DFT results

formula, symmetry, system, theory, remark, result
gaseous Nb(NtBu)Br2, -, name: dibromo(tert-butylimido)niobium, ωB97X-D3(BJ), -, Nb-N distance 1.718 Å; Nb-Br distance (center to ligand) 2.457 Å; Br-Nb-Br angle 135 degrees; Br-Nb-N angle 112 degrees
t-ZrO2:Cd (P42/nmc) with 3.12% Cd on the cation sublattice and 1.56% charge-compensating V_O on the O sublattice, -, "zero external stress, random alloy modelled by one Zr31CdO63 SQS", DFT-LDA, the same calculation in r2SCAN+rVV10 missed its lab check, energy relative to the polar Pca21 phase 0.5 meV per formula unit
polar o-Hf0.5Zr0.5O2 with 6.25% of the cations replaced by Ga and 1.56% of the O sites left vacant as compensation, -, "epitaxially strained to the (001) plane of the polar phase at -2% biaxial strain, in its own lowest-energy orientation, single Hf15Zr15Ga2O63 SQS", r2SCAN meta-GGA, not checked against measurements, shortest edge of the pseudocubic cell 4.937 Å; middle edge of the pseudocubic cell 5.158 Å; longest edge of the pseudocubic cell 5.281 Å
reactant complex of the gas-phase addition Ta((CH3)3CN)(N(CH3)2)3 + BH3 → TaH(BH2NC(CH3)3)(N(CH3)2)3, -, spin multiplicity 1, PW6B95-D3(BJ)//ωB97X-D3(BJ), not checked against measurements, enthalpy at 298 K relative to the separated reactants -195.0 kJ/mol
Rh2Si, Pnma, "(111) surface, outer planes as cut: Rh/Si/Si/Rh at depths of 0.0/0.6/0.8/0.9 Å, axes: 5.5 × 3.9 × 7.4 Å", rev-vdW-DF2, not checked against measurements, surface energy (at mid-range chemical potentials) 2.2 J/m2; surface energy (Si-poor limit) 2.3 J/m2; surface energy (Si-rich limit) 2.1 J/m2
"hydroxylated monoclinic ZrO2(-111), with 4.5 bridging OH per nm²", -, "reaction O-H* + Ti(NMe2)4 → O-Ti(NMe2)3* + HNMe2 (first ligand exchange), 1.33 nm² cell", transition-state theory on r2SCAN+rVV10, this method missed its lab check on barriers, "log10 of the rate constant of crossing the barrier in s⁻¹ (from the adsorbed state, 100 °C) 11.4; log10 of the rate constant of crossing the barrier in s⁻¹ (from the adsorbed state, 200 °C) 11.7; log10 of the rate constant of crossing the barrier in s⁻¹ (from the adsorbed state, 300 °C) 11.8; log10 of the rate constant of crossing the barrier in s⁻¹ (from the adsorbed state, 400 °C) 12.0"
fluorine substituting for oxygen in amorphous indium gallium zinc oxide (In:Ga:Zn = 3:2:1), -, "on a fourfold-coordinated O site with Ga (1.88, 1.89 Å) and In (2.25, 2.29 Å) neighbors in the defect-free host", HSE06 (relaxed in HSE06), a learned potential made the glass; not checked against measurements; one site in one model, "reaction energy of filling the O vacancy (negative if favourable) (from ½F2, charge 0 when empty and +1 when filled, Fermi level at the conduction band minimum) -4.19 eV; reaction energy of filling the O vacancy (negative if favourable) (from ½F2, charge +2 when empty and +1 when filled, Fermi level at the conduction band minimum) -4.66 eV"
isolated slab with 5 metal-atom layers built from bulk ferroelectric Pca21 Hf0.5Zr0.5O2 in the (101) orientation, -, "bare faces, alternately stacked Hf and Zr planes, polar direction parallel to c", one-shot HSE06 on r2SCAN+rVV10 orbitals and geometries, not checked against measurements; includes the effect of the field from its faces' net charge; it may have no barrier to the lower form; only metastable, "excess energy per surface area (mean of both faces, relative to the crystal) 1.727 J/m²; energy relative to the bulk monoclinic (P21/c) phase 859.4 meV per cation"
niobium, -, "diffusion of the Ge_Nb-Vac_Nb complex, path: the lowest for long-range travel", DFT (PBEsol), this method makes the host too soft in shear; an unconfirmed saddle; this method missed its lab check, migration barrier at a hydrostatic volume change of -1.5% 0.637 eV; migration barrier at a hydrostatic volume change of +1.5% 0.569 eV; migration barrier at -2% biaxial strain in the (110) plane in the most favourable orientation 0.611 eV; migration barrier at +2% biaxial strain in the (110) plane in the most favourable orientation 0.591 eV; migration barrier at -1% strain under uniaxial stress along [100] in the most favourable orientation 0.622 eV; migration barrier at +1% strain under uniaxial stress along [100] in the most favourable orientation 0.619 eV
tetragonal P42/nmc HfO2 co-doped with Nb on 6.25% of cation sites and N on 3.12% of anion sites, -, "zero external stress, random alloy modelled by one Hf30Nb2O62N2 SQS", r2SCAN+rVV10, "the cell is held, and may deform if free", effective polar phonon frequency 157 cm-1
amorphous In-Ga-Zn-O (In:Ga:Zn = 1:4:1), -, "In atom (neighbours O at 2.11, 2.12 and 2.16 Å; nearest metal Ga at 3.35 Å; 1.6 Å from the defect) with the most spin in its sphere at an O vacancy (charge +1; the missing O was bonded to 1 In and 2 Ga; nearest metals In at 1.6 Å, Ga at 2.6 Å, Ga at 3.1 Å, Zn at 3.3 Å and Ga at 3.4 Å)", HSE06 on r2SCAN geometries, a learned potential made the glass; this form is never the stable one in HSE06, net s spin on the atom (in its PAW sphere) 0.248 electrons; net p spin on the atom (in its PAW sphere) 0.089 electrons; net d spin on the atom (in its PAW sphere) 0.001 electrons
cobalt trifluoride, "R-3c, rhombohedral", -, r2SCAN+rVV10//rev-vdW-DF2, not checked against measurements; open d shells are described poorly without a U, harmonic enthalpy of formation at 298 K (from solid Co and F2 gas at 1 bar) -2.173 eV/atom
Ru(0001) with 1 ML of H in fcc sites, -, "C atom (in C2H3; bonded to H and C, and to 3 Ru of the surface) of reacted C2H2 (turned into C2H3 (with H from the slab, on Ru)), 0.99 nm⁻² coverage", PBEsol ΔSCF on r2SCAN+rVV10 geometries, not checked against measurements; other products may be lower, "core-level C 1s binding-energy shift (relative to C bonded to H and C in gaseous C2H2, after adding the adsorbate-free surface's work function) -2.31 eV"
single adatom of Mo on Co(0001) with one quarter of its top-layer sites taken by Ir, -, -, RPBE, functionals disagree on its spin; the added element's arrangement is assumed, distance to the nearest Co atom (at its lowest site) 2.23 Å; height above the clean surface's outermost atom (at its lowest site) 1.67 Å; Bader charge (at its lowest site) 0.51 e; magnitude of its Hirshfeld spin moment (at its lowest site) 0.84 μB
C vacancy near the interface of SiO2 on 4H-SiC(1-100), -, "in 4H-SiC, d = 5.6 Å from interface 1, site CN = 4 (Si)", HSE06 hybrid DFT, one site in one model; a metastable level; not converged with the cell's size; an unsure charge correction; this method missed its lab check, transition level below conduction band of 4H-SiC (-2/-3) 0.76 eV; transition level above valence band of amorphous SiO2 (-2/-3) 4.53 eV; transition level below conduction band of amorphous SiO2 (-2/-3) 2.94 eV
single Li atom on freestanding pristine monolayer 1T-ZrS2, -, adatom at its binding site, r2SCAN+rVV10, -, Bader charge of Li 0.91 e; shortest Li-S distance 2.39 Å
As substituting for Si at the (113) twin boundary in C54 TiSi2, -, "substituting for Si 1.8 Å from the boundary plane, one solute atom per 0.72 nm², with a the shortest axis and c the longest", r2SCAN meta-GGA, not checked against measurements, segregation energy from a substitutional site in bulk TiSi2 (negative if bound) -0.11 eV
amorphous In-Ga-Zn-O (In:Ga:Zn = 1:3:2), -, "In atom (bonded to 4 O and 1 H; to 5 O without the defect; 2.06 Å from the defect) at interstitial H (charge -1; as H on metal; nearest metals Zn at 1.6 Å, In at 2.1 Å, Ga at 2.4 Å, Ga at 3.1 Å and Ga at 3.2 Å)", r2SCAN meta-GGA, "such values missed their lab check, which had only other elements; a learned potential made the glass; usually not the lowest form at this charge; includes a lasting rearrangement of the glass", quadrupole coupling C_Q of ¹¹⁵In -210 MHz; field-gradient asymmetry η 0.19
reaction [Cu(H2O)4]⁺ + NCS⁻ ⇌ [Cu(NCS)(H2O)3] + H2O in water, -, "ligand, in any protonation state: thiocyanate", r2SCAN-D4/SMD//B3LYP-D4 with 12 explicit outer waters, the same calculation in ωB97M-V/SMD missed its lab check; the method's mean absolute error on like measurements is 1.9 log units, log10 of the binding constant at 25 °C 8.3
Au, Fm-3m, Cr on Au's site, r2SCAN meta-GGA, -, local moment on the solute 3.8 μB; change in the total moment from the defect 4.3 μB
"clean Si(001)-2×1, with one Ga atom in the nearest like top site that isn't bonded to the site", -, "reaction PH3(g) → PH2* + H* (dissociative adsorption) at the two atoms of one dimer (bare Si and bare Si), 2.36 nm² cell", r2SCAN+rVV10, this method missed its lab check on barriers, transition-state energy (relative to the separated reactants) -0.50 eV; reverse barrier 1.86 eV
"the third transition state in the aqueous cleavage of the In-O bond of In(OH)2(H2O)-OZn(OH)(H2O)2 (a cluster model of an oxide of In, Ga, Zn or Sn, such as IGZO or ITO) by HF", -, "3 further explicit waters, etchant at 1 mol/L, a path on which the metal first binds the new group; at this point: In-O breaks", ωB97M-V/SMD//B3LYP-D4, -, In-O Wiberg bond order (bond to the leaving group) 0.05; intrinsic atomic orbital charge on the central In 1.65 e; intrinsic atomic orbital charge on the leaving O -0.85 e
wurtzite GaN with B on 12.5% of the cation sites, -, "stress-free, one quasi-random Ga42B6N48 cell", r2SCAN+rVV10, -, density 6.030 g/cm³; effective polar phonon frequency (perpendicular to c) 567 cm-1; effective polar phonon frequency (along c) 525 cm-1
"H⁻ formation from gaseous MoHCl by electron-induced ion-pair dissociation, leaving MoCl⁺", -, -, CCSD(T)//ωB97X-D3(BJ), not checked against measurements, thermochemical threshold energy at 0 K 9.87 eV